Simulation summary

PbZrS3 (Pnma) by WC (remark: doubtful: it includes the strain energy of another functional's geometry) -> energy of formation -1.17 eV per atom
CaPbTi2O6 (I-42m) by SevenNet-l3i5+D3(BJ) (machine-learned potential) -> energy of formation -2.78 eV per atom
HfZrSe₃Te (#6) by r2SCAN+rVV10 (remark: doubtful: it includes the strain energy of another functional's geometry) -> energy of formation -1.41 eV per atom
Sc₂AlGaO₆ (#146) by DFT-PBE (remark: doubtful: it includes the strain energy of another functional's geometry) -> energy of formation -2.90 eV per atom